Crystal & Space group & Theory & Remark & Relative energy vs. the Pbcm ordering with 33% heteroatomic pairs [meV per atom] \\
\hline
SiSeS & Pccm, orthorhombic & LDA & doubtful: it includes the strain energy of another functional's geometry & 6.142 \\